Calculated properties

| Compound | Symmetry | Case | Functional | Remark | Result |
|---|---|---|---|---|---|
| ZnSeF | C2 | - | r²SCAN+D3(BJ) | - | average high-frequency dielectric constant 3.933; zero-frequency electronic refractive index (directional average) 1.983 |
| ordered Cs0.5Rb0.5AuTeSe2 | C2 | - | r2SCAN meta-GGA | - | average high-frequency dielectric constant 6.468; zero-frequency electronic refractive index (directional average) 2.543 |
| Sr2CuInO3S | P4/nmm | - | GGA-PBEsol | doubtful | average high-frequency dielectric constant 5.729; zero-frequency electronic refractive index (directional average) 2.394 |
| Cd2BeZnS3Se | Pm | - | r2SCAN meta-GGA | - | average high-frequency dielectric constant 5.627; zero-frequency electronic refractive index (directional average) 2.372 |
| Cd6BeS7 | R3m | - | GGA-PBEsol | doubtful | average high-frequency dielectric constant 6.239; zero-frequency electronic refractive index (directional average) 2.498 |
| Ba2TeH2 | I4/mmm | - | GGA-PBEsol | - | average high-frequency dielectric constant 6.032; zero-frequency electronic refractive index (directional average) 2.456; birefringence n_∥ − n_⊥ relative to the optic axis -0.017 |
| MgSnP2O8 | C2/m | (100)-plane biaxial strain: -1% | r²SCAN+D3(BJ) | - | average high-frequency dielectric constant 2.892; zero-frequency electronic refractive index (directional average) 1.701 |
| Sr4Sb2O | I4mm | - | DFT-LDA | doubtful | average high-frequency dielectric constant 9.898; zero-frequency electronic refractive index (directional average) 3.146 |
| CsIO3 | R3m | - | AM05 | - | average high-frequency dielectric constant 3.355; zero-frequency electronic refractive index (directional average) 1.832; birefringence n_∥ − n_⊥ relative to the optic axis -0.123 |
| ordered K0.5Rb0.5IO3 | Pm | - | r2SCAN meta-GGA | - | average high-frequency dielectric constant 3.370; zero-frequency electronic refractive index (directional average) 1.836 |
| BiNbO4 | Cmc21 | - | GGA-PBEsol | - | average high-frequency dielectric constant 6.606; zero-frequency electronic refractive index (directional average) 2.570 |
| Sr2MgAs2 | Cmc21 | - | AK13 | - | average high-frequency dielectric constant 6.428; zero-frequency electronic refractive index (directional average) 2.535 |